Y$_5$Zn$_4$Zr in P4/mmm, no. 123; DFT (r2SCAN); zirconium electric field gradient (V$_{zz}$) 2.41 ×10²¹ V/m²; Zr quadrupolar asymmetry parameter η$_Q$ 0.00; Zr quadrupolar coupling magnitude 10.3 MHz; highest Zr NQR frequency 3.08 MHz
AuCeGe in P6$_3$/mmc, no. 194; DFT (r2SCAN); germanium electric field gradient (V$_{zz}$) -5.86 ×10²¹ V/m²; Ge quadrupolar asymmetry parameter η$_Q$ 0.00; Ge quadrupolar coupling magnitude 27.8 MHz; highest Ge NQR frequency 4.63 MHz
Fe$_9$HfW$_2$ in R$\bar{3}$m, no. 166; DFT (r2SCAN); hafnium electric field gradient (V$_{zz}$) 19.2 ×10²¹ V/m²; Hf quadrupolar asymmetry parameter η$_Q$ 0.00; Hf quadrupolar coupling magnitude 1561 MHz; highest Hf NQR frequency 334 MHz; tungsten electric field gradient (V$_{zz}$) 11.2 ×10²¹ V/m²; W quadrupolar asymmetry parameter η$_Q$ 0.00
BiEu$_3$O$_{14}$Pb$_4$ in R$\bar{3}$m, no. 166; DFT (r2SCAN); bismuth electric field gradient (V$_{zz}$) -17.3 ×10²¹ V/m²; Bi quadrupolar asymmetry parameter η$_Q$ 0.00; Bi quadrupolar coupling magnitude 176 MHz; highest Bi NQR frequency 29.4 MHz
HgO$_3$V in P$\bar{1}$, no. 2; r²SCAN+rVV10; vanadium electric field gradient (V$_{zz}$) -2.02 ×10²¹ V/m²; V quadrupolar asymmetry parameter η$_Q$ 0.40; V quadrupolar coupling magnitude 2.54 MHz; highest V NQR frequency 0.535 MHz
NaNiO$_9$P$_3$ in R3, no. 146; r²SCAN+U; sodium electric field gradient (V$_{zz}$) -0.72 ×10²¹ V/m²; Na quadrupolar asymmetry parameter η$_Q$ 0.00; Na quadrupolar coupling magnitude 1.80 MHz; highest Na NQR frequency 0.901 MHz; nickel electric field gradient (V$_{zz}$) 0.114 ×10²¹ V/m²; Ni quadrupolar asymmetry parameter η$_Q$ 0.00
Cs2AlCl5 in P21/c; r²SCAN+rVV10; aluminum electric field gradient (V$_{zz}$) -0.39 ×10²¹ V/m²; Al quadrupolar asymmetry parameter η$_Q$ 0.32; Al quadrupolar coupling magnitude 1.38 MHz; highest Al NQR frequency 0.406 MHz
Ca$_3$SSe$_2$ in Immm, no. 71; r²SCAN+rVV10; selenium electric field gradient (V$_{zz}$) 0.64 ×10²¹ V/m²; Se quadrupolar asymmetry parameter η$_Q$ 0.15; sulfur electric field gradient (V$_{zz}$) -0.57 ×10²¹ V/m²; S quadrupolar asymmetry parameter η$_Q$ 0.26; S quadrupolar coupling magnitude 0.948 MHz; highest S NQR frequency 0.479 MHz
U2Pt2In in P4/mbm; DFT (r2SCAN); indium electric field gradient (V$_{zz}$) 3.10 ×10²¹ V/m²; In quadrupolar asymmetry parameter η$_Q$ 0.68; In quadrupolar coupling magnitude 57.9 MHz; highest In NQR frequency 9.28 MHz
Al$_4$LaPt$_2$Si in P4/nmm, no. 129; DFT (r2SCAN); lanthanum electric field gradient (V$_{zz}$) 14.9 ×10²¹ V/m²; La quadrupolar asymmetry parameter η$_Q$ 0.00; La quadrupolar coupling magnitude 74.2 MHz; highest La NQR frequency 15.9 MHz; aluminum electric field gradient (V$_{zz}$) 2.03 ×10²¹ V/m²; Al quadrupolar asymmetry parameter η$_Q$ 0.41
ILiMnO$_6$ in P312, no. 149; DFT (r2SCAN); lithium electric field gradient (V$_{zz}$) -0.016 ×10²¹ V/m²; Li quadrupolar asymmetry parameter η$_Q$ 0.02; Li quadrupolar coupling magnitude 0.015 MHz; highest Li NQR frequency 0.008 MHz; manganese electric field gradient (V$_{zz}$) 0.99 ×10²¹ V/m²; Mn quadrupolar asymmetry parameter η$_Q$ 0.02
Fe$_{15}$Rh in Pm$\bar{3}$m, no. 221; DFT (r2SCAN); rhodium electric field gradient (V$_{zz}$) 0.00 ×10²¹ V/m²
Ti4AuSiN2 in P-6m2; DFT (r2SCAN); silicon electric field gradient (V$_{zz}$) -7.74 ×10²¹ V/m²; Si quadrupolar asymmetry parameter η$_Q$ 0.00; nitrogen electric field gradient (V$_{zz}$) -0.11 ×10²¹ V/m²; N quadrupolar asymmetry parameter η$_Q$ 0.00; N quadrupolar coupling magnitude 0.052 MHz; highest N NQR frequency 0.039 MHz
double perovskite Ca$_2$NiO$_6$Os; r²SCAN+U; calcium electric field gradient (V$_{zz}$) -2.05 ×10²¹ V/m²; Ca quadrupolar asymmetry parameter η$_Q$ 0.12; Ca quadrupolar coupling magnitude 2.02 MHz; highest Ca NQR frequency 0.432 MHz; nickel electric field gradient (V$_{zz}$) 1.26 ×10²¹ V/m²; Ni quadrupolar asymmetry parameter η$_Q$ 0.64
FeIrPdRh in P4mm, no. 99; DFT (r2SCAN); iron electric field gradient (V$_{zz}$) -1.42 ×10²¹ V/m²; Fe quadrupolar asymmetry parameter η$_Q$ 0.00; rhodium electric field gradient (V$_{zz}$) -0.52 ×10²¹ V/m²; Rh quadrupolar asymmetry parameter η$_Q$ 0.00; palladium electric field gradient (V$_{zz}$) 3.58 ×10²¹ V/m²; Pd quadrupolar asymmetry parameter η$_Q$ 0.00
Mn$_2$Rh$_9$Ru in P4/mmm, no. 123; DFT (r2SCAN); manganese electric field gradient (V$_{zz}$) -0.41 ×10²¹ V/m²; Mn quadrupolar asymmetry parameter η$_Q$ 0.00; Mn quadrupolar coupling magnitude 3.28 MHz; highest Mn NQR frequency 0.985 MHz
Y5Sb2Te2 in Cmce; r²SCAN+rVV10; antimony electric field gradient (V$_{zz}$) -4.12 ×10²¹ V/m²; Sb quadrupolar asymmetry parameter η$_Q$ 0.16; Sb quadrupolar coupling magnitude 54.1 MHz; highest Sb NQR frequency 16.2 MHz; tellurium electric field gradient (V$_{zz}$) -2.84 ×10²¹ V/m²; Te quadrupolar asymmetry parameter η$_Q$ 0.74
BaAg2S2 in I4/mmm; DFT (r2SCAN); sulfur electric field gradient (V$_{zz}$) 3.46 ×10²¹ V/m²; S quadrupolar asymmetry parameter η$_Q$ 0.00; S quadrupolar coupling magnitude 5.80 MHz; highest S NQR frequency 2.90 MHz
AlAu$_3$Ga$_4$La$_2$ in P$\bar{4}$m2, no. 115; DFT (r2SCAN); lanthanum electric field gradient (V$_{zz}$) 7.04 ×10²¹ V/m²; La quadrupolar asymmetry parameter η$_Q$ 0.17; La quadrupolar coupling magnitude 35.1 MHz; highest La NQR frequency 7.49 MHz; aluminum electric field gradient (V$_{zz}$) -2.25 ×10²¹ V/m²; Al quadrupolar asymmetry parameter η$_Q$ 0.00
Nb2VFe3 in P63/mmc; DFT (r2SCAN); niobium electric field gradient (V$_{zz}$) -0.71 ×10²¹ V/m²; Nb quadrupolar asymmetry parameter η$_Q$ 0.00; Nb quadrupolar coupling magnitude 5.50 MHz; highest Nb NQR frequency 0.916 MHz; vanadium electric field gradient (V$_{zz}$) -2.74 ×10²¹ V/m²; V quadrupolar asymmetry parameter η$_Q$ 0.00
BeSeO3·H2O in P212121; DFT (r2SCAN); beryllium electric field gradient (V$_{zz}$) 0.075 ×10²¹ V/m²; Be quadrupolar asymmetry parameter η$_Q$ 0.49; Be quadrupolar coupling magnitude 0.096 MHz; highest Be NQR frequency 0.050 MHz; selenium electric field gradient (V$_{zz}$) -36.8 ×10²¹ V/m²; Se quadrupolar asymmetry parameter η$_Q$ 0.11
La$_3$S$_6$Y in R$\bar{3}$, no. 148; r²SCAN+rVV10; lanthanum electric field gradient (V$_{zz}$) -8.20 ×10²¹ V/m²; La quadrupolar asymmetry parameter η$_Q$ 0.30; La quadrupolar coupling magnitude 40.9 MHz; highest La NQR frequency 8.67 MHz
B$_2$Fe$_5$Nb$_2$W in P4/mbm, no. 127; DFT (r2SCAN); boron electric field gradient (V$_{zz}$) -0.27 ×10²¹ V/m²; B quadrupolar asymmetry parameter η$_Q$ 0.34; B quadrupolar coupling magnitude 0.264 MHz; highest B NQR frequency 0.134 MHz
NiSc$_4$Zn$_3$ in P4/mmm, no. 123; DFT (r2SCAN); nickel electric field gradient (V$_{zz}$) -0.31 ×10²¹ V/m²; Ni quadrupolar asymmetry parameter η$_Q$ 0.00; Ni quadrupolar coupling magnitude 1.23 MHz; highest Ni NQR frequency 0.617 MHz